Computed values

When ordered Sn0.25Ge1.75C in P3m1, No. 156 (uniaxially strained by -0.5% along [11-20]) is calculated with PET-MAD-S 1.6 (machine-learned potential) (remark: without LO-TO splitting), the top zone-centre optical mode is 707 cm-1.
We ran DFT-PBEsol on cerium bismuth oxide (Ce2BiO2) in I4/mmm, No. 139 and found that its density of states within about 0.2 eV of the Fermi energy is 2.638 states/eV per atom, its electron spin polarization in an energy window around EF is 90.88 % and its maximum atom-resolved spin moment is 0.502 μB.
When IrPTe in Pmn21, No. 31 is calculated with PET-OMat-S+D3(BJ) (machine-learned potential), the volume per atom is 19.0 Å³/atom.
We ran optB88-vdW on the Al-La-Sn compound AlLaSn in P63/mmc, No. 194 (remark: doubtful) and found that its density of states within about 0.2 eV of the Fermi energy is 0.218 states/eV per atom.
We ran vdW-DF-C09 on CsPS2 in R-3m, No. 166 and found that its directional harmonic mean hole mass ⟨1/mh*⟩⁻¹ is 0.432 m₀.
When titanium nickel silicide (TiNiSi) in C2/m, No. 12 is calculated with DFT-PBEsol, the density of states within about 0.2 eV of the Fermi energy is 0.738 states/eV per atom, the GH is 73.92 GPa, the E_VRH is 195.2 GPa, the isotropically averaged Drude plasma energy is 3.287 eV, the directionally averaged resistivity–mean free path product is 12.62 10⁻¹⁶ Ω m² and the Voigt-Reuss-Hill Poisson ratio ν_VRH is 0.320.
We ran DFT-HSE06 on Ca2Cu4Te3Se in Cm (at 1.5 GPa) and found that its lowest Γ-point phonon frequency excluding acoustic modes (imaginary reported as negative) is 40.31 cm-1.
When calcium zinc silicide (CaZnSi) in Imma, No. 74 is calculated with PET-OMAD-S (machine-learned potential) (remark: without LO-TO splitting), the top zone-centre optical mode is 262 cm-1.
When NaAlAsH in P63mc, No. 186 (at a pressure of 3 GPa) is calculated with DFT-HSE06, the theoretical direct gap Eg,dir is 3.590 eV.
When molybdenum nitride (MoN) in P63/mmc, No. 194 is calculated with HSE12s, the density of states within about 0.2 eV of the Fermi energy is 0.271 states/eV per atom.
When ordered WIn0.5Ga0.5O4 in Imm2, No. 44 is calculated with r²SCAN+rVV10 (remark: doubtful: a missing or small moment may come from starting with too little spin, or none), the density of states within about 0.4 eV of the Fermi energy is 0.440 states/eV per atom.
We ran DFT-HSE06 on scandium hafnium nitride (Sc2HfN) in Immm, No. 71 and found that its density of states within about 0.2 eV of the Fermi energy is 0.481 states/eV per atom and its average vF is 3.815 10⁵ m/s.
When scandium aluminum nitride (Sc2AlN3) in Immm, No. 71 (uniaxially strained by -1% along [001]) is calculated with DFT-r2SCAN, the volume per atom is 10.4 Å³/atom.
When TiSiO4 in I-4 is calculated with DFT-r2SCAN, the volume per atom is 20.6 Å³/atom.
When cesium scandium selenide (CsScSe2) in P-3m1, No. 164 is calculated with PET-OMAD-S (machine-learned potential), the GH is 22.82 GPa, the E_VRH is 57.63 GPa, the elastic stiffness coefficient c11 is 67.67 GPa, the elastic stiffness coefficient c12 is 23.90 GPa, the elastic stiffness coefficient c13 is 21.40 GPa and the elastic stiffness coefficient c33 is 99.84 GPa.
When anti-B-sesquioxide-type Mg3N2 is calculated with PET-MAD-S 1.6 (machine-learned potential), the formation energy is -0.86 eV/atom. When Mg3N2 (Ia-3) is measured, the formation enthalpy is -110.7 kcal/mol (from heat of explosion of lead azide-metal powder mixtures, explosion calorimetry).